{"compound": "one Bi atom on free-standing pristine monolayer 1H-MoSe2", "method": "HSE06+rVV10 on r2SCAN+rVV10 geometries", "remark": "not checked against measurements; assumes that the spin changes freely", "barrier to pass through the sheet from where it lands [eV]": 5.13}
{"compound": "one Ag atom on free-standing pristine monolayer InSe", "method": "HSE06+rVV10 on r2SCAN+rVV10 geometries", "remark": "not checked against measurements", "barrier to pass through the sheet from where it lands [eV]": 0.88}
{"compound": "Re adatom on a free-standing 1H-MoS₂ monolayer containing a single top-layer S vacancy", "method": "rev-vdW-DF2 on r2SCAN+rVV10 geometries", "remark": "not checked against measurements; from below, a trap on the path costs more to leave; assumes that the spin changes freely", "barrier to pass through the sheet from where it lands (from above) [eV]": 3.14, "barrier to pass through the sheet from where it lands (from below) [eV]": 0.72}
{"compound": "single Cu atom on freestanding 1H-MoS₂ monolayer with two adjacent S vacancies in the top S layer", "method": "r2SCAN+rVV10", "remark": "not checked against measurements", "barrier to pass through the sheet from where it lands (from above) [eV]": 3.72, "barrier to pass through the sheet from where it lands (from below) [eV]": 2.85}
{"compound": "single K atom on free-standing monolayer 1H-MoS₂ with a V_MoS6 vacancy complex (one Mo and its six S neighbours missing)", "method": "RPBE on r2SCAN+rVV10 geometries", "remark": "not checked against measurements; the empty opening is metastable", "barrier to pass through the sheet from where it lands [eV]": 1.74}
{"compound": "single-atom Ag on a suspended graphene monolayer with a 21.8° misorientation tilt grain boundary built from pentagons and heptagons", "method": "r2SCAN+rVV10", "remark": "not checked against measurements", "barrier to pass through the sheet from where it lands [eV]": 7.70}
{"compound": "one Ni atom on free-standing monolayer 1T-SnS2 with two S vacancies, one in each face and as close as they can be", "method": "r2SCAN+rVV10", "remark": "not checked against measurements", "barrier to pass through the sheet from where it lands [eV]": 1.67}
{"compound": "In single atom on a free-standing 1H-MoTe₂ monolayer with a single O-for-Te substitution in the top Te layer", "method": "HSE06+rVV10 on r2SCAN+rVV10 geometries", "remark": "not checked against measurements", "barrier to pass through the sheet from where it lands (from above) [eV]": 3.35, "barrier to pass through the sheet from where it lands (from below) [eV]": 2.76}
{"compound": "one Ti atom on a free-standing 1H-WS₂ monolayer with an S tetravacancy, two adjacent sites vacant in both the top and bottom faces", "method": "HSE06+rVV10 on r2SCAN+rVV10 geometries", "remark": "not checked against measurements; assumes that the spin changes freely; leaving the opening costs more", "barrier to pass through the sheet from where it lands [eV]": 2.95}
{"compound": "one K atom on free-standing monolayer h-BN with a six-atom hole (one ring)", "method": "rev-vdW-DF2 on r2SCAN+rVV10 geometries", "remark": "not checked against measurements; the saddle is unconfirmed; leaving the opening costs more", "barrier to pass through the sheet from where it lands [eV]": 0.00}
{"compound": "single W atom on suspended monolayer h-BN with a B monovacancy, 2% biaxial tension applied", "method": "HSE06+rVV10 on r2SCAN+rVV10 geometries", "remark": "not checked against measurements; assumes that the spin changes freely; leaving the opening costs more", "barrier to pass through the sheet from where it lands [eV]": 1.13}
{"compound": "one Ag atom on free-standing monolayer 1H-MoS2 with one S vacancy in the upper face, at 2% biaxial tension", "method": "rev-vdW-DF2 on r2SCAN+rVV10 geometries", "remark": "not checked against measurements", "barrier to pass through the sheet from where it lands (from above) [eV]": 5.02, "barrier to pass through the sheet from where it lands (from below) [eV]": 3.54}